DFT results

crystal & case & method & remark & result & experiment \\
\hline
non-crystalline In-Ga oxide of metal composition In:Ga = 1:2 & In atom (bonded to 6 O; 3.30 Å from the defect) at an O vacancy (charge +2; the missing O was bonded to 1 In and 2 Ga; nearest metals In at 1.9 Å, Ga at 2.0 Å, Ga at 2.1 Å, In at 3.3 Å and In at 3.4 Å) & LAK on r2SCAN geometries & such values missed their lab check, which had only other elements; a learned potential made the glass; includes a lasting rearrangement of the glass & ¹¹⁵In NQCC (C_Q) 218 MHz & - \\
hydroxylated α-cristobalite SiO2(101) with 4.9 single silanols per nm² & etch step (*NH)3SiF + H(g) → (*NH)2SiHF + *NH• (H• breaking the Si-N back bond, from the Si side; NH in place of three of the site's O neighbours), 1.63 nm² cell & r2SCAN+rVV10 & - & zero-point correction to the adsorption energy before reaction 0.03 eV & - \\
elemental silicon & Ru_i, in its lowest form at each charge & DD-r2SCAN & - & (0/−1) defect level above the top of the valence band 1.06 eV; pressure dependence of the (0/-1) level above EV, d(ET − EV)/dP -18 meV/GPa; pressure coefficient of EC − ε(0/-1) 1 meV/GPa & Si (Fd-3m): defect level below the conduction band 0.14 eV (single crystal, for Ru, acceptor, interstitial, DLTS) \\
a free-standing (112) film of 8 cation layers cut from tetragonal (P42/nmc) Hf0.5Zr0.5O2 & indexed on a 3.6 × 3.6 × 5.2 Å cell, Hf and Zr in alternate planes, with 2 H2O taken up on each face per 37 Å² cell & r2SCAN+rVV10 & not checked against measurements; it may have no barrier to the lower form; sensitive to the arrangement of H; only metastable & vacuum-level difference ΔE_vac between the two sides (absolute value) 0.00 eV & - \\
the aqueous cleavage of the Si-N bond of SiF3-NH2 (a cluster model of silicon nitride) by water & 3 further explicit waters, in pure water, associative path & ωB97M-V/C-PCM//B3LYP-D4 & this method missed its lab check; in ωB97M-V/SMD it lies below a neighboring minimum, so is no barrier from that side & relative Gibbs energy of TS2 (hydrogen transfer, 25 °C, separated reactants as zero) 23.0 kJ/mol; ΔG(separated reactants → TS3) at 25 °C with 2 H transfers in TS3 22.3 kJ/mol & - \\
one B atom on free-standing monolayer h-BN with a divacancy & - & r2SCAN+rVV10 & only between two bound sites, not for getting free; leaving the opening costs more; changing places with one of the sheet's atoms may be far easier & zero-point correction to the barrier to pass through the sheet from where it lands -0.03 eV & - \\
dissociation of adsorbed SiBr3Cl into SiBr3* and Cl* on Si-terminated NbSi2(10-12) & - & harmonic transition-state theory on rev-vdW-DF2 & this method missed its lab check on barriers; the path may rise further; only an estimate, as no saddle converged & decadic logarithm of the forward rate coefficient in s⁻¹ at 200 °C 8.4; decadic logarithm of the forward rate coefficient in s⁻¹ at 300 °C 9.1; decadic logarithm of the forward rate coefficient in s⁻¹ at 400 °C 9.6; base-10 logarithm of the per-site reverse rate constant in s⁻¹ at 300 °C and unit coverages -3.3; log₁₀ of the surface reaction probability per collision from the gas phase at 300 °C -3.9 & - \\
isolated Rh adatom on the bare TiC(100) surface & - & transition-state theory on RPBE with r2SCAN+rVV10's prefactor & the same calculation in r2SCAN+rVV10 missed its lab check on barriers & hopping rate per path in the easiest direction at 25 °C 7.2e+08 s⁻¹; hopping rate per path in the easiest direction at 100 °C 4.1e+09 s⁻¹; hopping rate per path in the easiest direction at 250 °C 3e+10 s⁻¹; hopping rate per path in the easiest direction at 400 °C 8.9e+10 s⁻¹ & - \\
wz-ZnO:Li,In with 25% Li and 25% In as percentages of all cation sites & stress-free, one quasi-random Zn24Li12In12O48 cell & r2SCAN+rVV10 & - & O effective coordination number 3.9; average bond length of O 1.995 angstrom & - \\
Al(CH3)F2 adsorbed on the Rh(111) surface & - & detailed balance with unit sticking on optB88-vdW//rev-vdW-DF2 & the same calculation in rev-vdW-DF2 missed its lab check on binding energies; some starts fell apart, so it may be short-lived & base-10 logarithm of the desorption rate constant in s⁻¹ at 200 °C 4.0; base-10 logarithm of the desorption rate constant in s⁻¹ at 300 °C 6.2; base-10 logarithm of the desorption rate constant in s⁻¹ at 400 °C 7.7 & - \\
bare (110) face of molybdenum & reaction [C6H5N]H* + MoCl5 → [C6H5N]MoCl4* + HCl at a full inhibitor layer of aniline (bound by aniline → C6H6N* + ½ H2; 2.6 per nm²), 1.54 nm² cell, gas at 10 Pa & transition-state theory on r2SCAN+rVV10 & not checked against measurements; each molecule is taken to wait as the bound ion; the adsorbed precursor is ionized, so this holds only at about one per cell; with estimated vibrations & log10 of the net rate per site in s⁻¹ at 250 °C, ignoring competing reactions -5.0; log10 of the net rate per site in s⁻¹ at 400 °C, ignoring competing reactions -1.2; log10 of the net rate per site in s⁻¹ at 550 °C, ignoring competing reactions 1.1 & - \\
the gas-phase dissociative electron attachment e⁻ + ZrCl2(OiPr) → ZrCl(OiPr) + Cl⁻ & - & PBE0-D3(BJ)//ωB97X-D3(BJ) & not checked against measurements; a ground state's spin is unsure & 0 K thermochemical threshold energy 1.82 eV & - \\
Pt(111) surface, no adsorbates or surface termination groups & reaction HfCl4 → HfCl3* + Cl* (dissociative adsorption), 1.07 nm² cell & transition-state theory on rev-vdW-DF2//r2SCAN+rVV10 & r2SCAN+rVV10 missed its lab check on barriers; its electronic state is in doubt & log10 of the rate constant in s⁻¹ from the adsorbed state at 100 °C 8.2; log10 of the rate constant in s⁻¹ from the adsorbed state at 200 °C 9.1; log10 of the rate constant in s⁻¹ from the adsorbed state at 300 °C 9.7; log10 of the rate constant in s⁻¹ from the adsorbed state at 400 °C 10.2 & - \\
Ru at the coincidence interface of Cu(111) with Ru(0001) & one solute atom per 0.72 nm², matched at 13:12 surface cells, rotated by 16.1°, Ru strained by -2.7% and -2.7% & PBEsol & the same calculation in r2SCAN missed its lab check; an idealized interface, with no sites tried inside the Ru; the conductor would break within itself first & Rice-Wang strengthening energy per solute atom (positive = strengthening, negative = embrittling), solute remaining on the Ru surface 1.13 eV & - \\
gaseous ReO(OMe) & name: methoxooxorhenium & ωB97M-V without VV10//ωB97X-D3(BJ) & not checked against measurements & rotationally averaged electronic polarisability in the static limit 10.2 Å³ & - \\
layered hexagonal (held flat) AlN with Zn on 12.5% of the cation sites and Ti on 12.5% of the cation sites & stress-free, one quasi-random Al36Zn6Ti6N48 cell & r2SCAN+rVV10 & - & N effective coordination number 4.5; average bond length of N 1.962 angstrom & - \\
wet-etch step in which H3PO4 in water breaks the Ga-N bond of the GaN cluster model Ga(OH)2(H2O)-NHGa(OH)2(H2O) & 3 further explicit waters, etchant at 1 mol/L, a path on which the metal first binds the new group & ωB97M-V/C-PCM//B3LYP-D4 & this method missed its lab check; the metal has fewer neighbors than in many solids, so may react far more easily than its film; the metal may hold too few waters; ωB97M-V's barriers on metals are below measured ones; forms with a further bridge, which can be much lower, were left out & free energy of activation ΔG_act (25 °C, max. rise from reactants or any prior minimum) 75.9 kJ/mol; common logarithm of the transition-state theory (TST) rate per bond per second in 1 molar etchant at 25 °C -0.5 & - \\
non-crystalline In-Ga oxide of metal composition In:Ga = 2:1 & O atom (bonded to 2 In and 1 Ga; 3.57 Å from the defect) at an O vacancy (charge 0; the missing O was bonded to 1 In and 2 Ga; nearest metals In at 1.7 Å, Ga at 1.8 Å, Ga at 2.5 Å, Ga at 3.3 Å and In at 3.4 Å) & r2SCAN & not checked against measurements; a learned potential made the glass; includes a lasting rearrangement of the glass; with the core hole its sign may differ & initial-state contribution to the O 1s binding energy shift from the average over O atoms in the defect-free film 0.45 eV; initial-state O 1s core-level binding energy shift relative to the same atom in the defect-free structure 0.18 eV & - \\
silicon-doped tetragonal-phase Hf0.5Zr0.5O2 (P42/nmc), doping level 6.25% of cation sites & clamped to the polar phase's (001) plane at 0% biaxial strain, in its own lowest orientation, one quasi-random Hf15Zr15Si2O64 cell & r2SCAN+rVV10 & the tetragonal cell is distorted, and is tetragonal only on average & ρ 7.950 g/cc; effective polar vibrational mode frequency 256 cm-1 & - \\
gas-phase dissociation RhCp(N2) → Rh(N2) + Cp & - & B2GP-PLYP-D3(BJ)//ωB97X-D3(BJ) & not checked against measurements; a ground state's spin is unsure & BDE at 0 K 3.16 eV & - \\
interstitial H near the interface of amorphous Al2O3 on amorphous In3GaZn2O8 & 6.8 Å into the amorphous In3GaZn2O8 from interface 2, bonded to 1 O at charge +1, bonded to 1 In + 1 Zn at charge -1 & HSE06 & one site in one model; shallow levels aren't counted & only stable charge state within the gap of amorphous In3GaZn2O8 1 e & - \\
a shorted capacitor of polar (Pca21) ZrO2 (001) between Zr(0001) electrodes & 8 cation planes thick, hcp Zr strained to fit the film, abrupt single-domain model, polarization counted from cubic fluorite & r2SCAN+rVV10 & the same calculation in HSE06 missed its lab check; the electrode is strained by up to 6.2%; an electrode reconstructed & electron Schottky barrier height with polarization pointing away from the interface 0.57 eV; Φn (P pointing toward the interface) 0.75 eV; depth of the valence-band maximum below the electrode Fermi level (P away from the interface) 3.80 eV; p-type SBH (polarization into the interface) 3.62 eV & - \\
V-substituted 2H-WSe2 (P63/mmc, 2% of W replaced, N_V = 3.2×10²⁰ cm⁻³) & bulk layered crystal, periodic array of neutral dopants, at the undoped r2SCAN+rVV10 lattice, no spin-orbit coupling & r2SCAN on r2SCAN+rVV10 geometries & not checked against measurements; the sampled k-points may miss some valleys & distance of EF below the VB edge 0.169 eV; height of the conduction-band minimum (CBM) above the Fermi energy 1.273 eV & - \\
bare (111) face of copper & reaction RuO4 → RuO3* + O* at a full inhibitor layer of 2,2,6,6-tetramethyl-3,5-heptanedione (enol) (bound by Hthd → C11H19O2* + ½ H2; 1.3 per nm²), less one molecule per cell,, 1.48 nm² cell & optB88-vdW//r2SCAN+rVV10 & not checked against measurements; the inhibitors move aside, over an unknown barrier & TS energy relative to separated reactants -2.18 eV; ΔE‡ (from the adsorbed state) 0.89 eV; inhibitor-induced shift in transition-state energy (inhibited minus uninhibited surface, each at its best site) -0.28 eV; E(adsorbed products) − E(separated reactants) -2.44 eV & - \\